Simulation summary

formula  symmetry  case  functional  remark  result
freestanding (100)-oriented film of rocksalt MgO (Fm-3m, 8 cation layers thick)  -  2×2 cell, with 2 H2O taken up on each face per 35 Å² cell  one-shot HSE06 on r2SCAN+rVV10 orbitals and geometries  this method missed its lab check; sensitive to the arrangement of H; the k-mesh can miss a band edge  ionisation energy (from the bulk band edge, mean of both faces) 6.42 eV
low quartz (silica)  -  carbon–boron complex (C_O–B_Si), charge -1, spin 1, about C1 symmetry, nucleus: B with 3 O at 1.47 Å and 1 C at 1.59 Å, part of the defect, 1.59 Å from the atom with the most spin  r2SCAN on HSE06 geometries  -  quadrupole coupling eQVzz/h of ¹¹B -1.13 MHz; net spin on the atom (in its Voronoi cell) -0.004 electrons
an extra Al atom in amorphous Al3O3N  -  charge +3, mean over cells  RPA on r2SCAN's orbitals  not checked against measurements; a learned potential made the glass; a lower path may be missing; from 1 of 2 cells  change from r2SCAN in the barrier to migrate 10 Å from its lowest site 0.13 eV
clean ruthenium (0001) surface  -  reaction [CH3O3S]* + Ru(tmm)(CO)3 → [CH3O3S]Ru(tmm)(CO)2* + CO (Ru(tmm)(CO)3 = tricarbonyl(trimethylenemethane)ruthenium) at a full inhibitor layer of methanesulfonic acid (bound by MeSO3H → CH3SO3* + ½ H2; 5.7 per nm²), less one molecule per cell,, 1.57 nm² cell, gas at 10 Pa  transition-state theory on rev-vdW-DF2//r2SCAN+rVV10  not checked against measurements; with estimated vibrations  log10 of the net rate per site in s⁻¹, ignoring competing reactions (150 °C) -12.4; log10 of the net rate per site in s⁻¹, ignoring competing reactions (250 °C) -10.3; log10 of the net rate per site in s⁻¹, ignoring competing reactions (350 °C) -8.8
SiH₂I₂* → SiH₂I* + I* on C49 TiSi₂(021) (Si-terminated, a < c < b setting)  -  -  r2SCAN+rVV10//rev-vdW-DF2  the same calculation in rev-vdW-DF2 missed its lab check; it probably has a faster way to split; the saddle is mainly another motion than the bond's breaking; further bonds break past the saddle  activation barrier from the adsorbed reactant 0.05 eV; energy of the transition state relative to the gas-phase reactant -0.44 eV
ZrHCl + Cl channel of gas-phase ZrHCl₂ dissociation  -  -  B2GP-PLYP-D3(BJ)//ωB97X-D3(BJ)  not checked against measurements  bond dissociation energy at 0 K 5.38 eV
the reaction SiClN(C(CH3)(NCH(CH3)2))(CH(CH3)2)* → SiN(C(CH3)(NCH(CH3)2))(CH(CH3)2)* + Cl* on Co/Si-terminated CoSi(100)  -  -  harmonic transition-state theory on optB88-vdW//rev-vdW-DF2  the same calculation in rev-vdW-DF2 missed its lab check on barriers  log10 of the forward rate constant in s⁻¹ (200 °C) 10.0; log10 of the forward rate constant in s⁻¹ (300 °C) 10.6; log10 of the forward rate constant in s⁻¹ (400 °C) 11.0; log10 of the backward rate constant in s⁻¹ (300 °C, per site at unit coverages) 11.9
cobalt (Co)  P6₃/mmc  brittle cleavage on a (0001) plane containing an interstitial hydrogen layer, 4.78 H per nm² or 1 per 4 primitive cells of the plane, neutral cell, cut between atomic planes 1.98 Å apart  r2SCAN+rVV10 on rescaled PBEsol geometries  -  change in the relaxed work of separation per H atom (its segregation energy from the crystal to the new surface, negative if it embrittles) -0.67 eV; relative change in the relaxed work of separation (from the pure crystal's) -10.1 %